PBEsol+D3(BJ)-ATM predicts that cubic KRbNaInF6 [F-43m] has a formation energy of -2.78 eV per atom.
HISS predicts that monoclinic ordered AgAlSe0.5S1.5 [C2] has a lowest optical phonon at the zone centre (negative if imaginary) of 41.74 cm⁻¹.
PET-MAD-S 1.6+D3(BJ) (machine-learned potential) gives weberite-type La3TaO7 a volume of 14.7 Å³ per atom.
PBEsol gives CdBe2S2Se [Imm2] (-1.6% uniaxial strain along [100]) a volume of 17.7 Å³ per atom.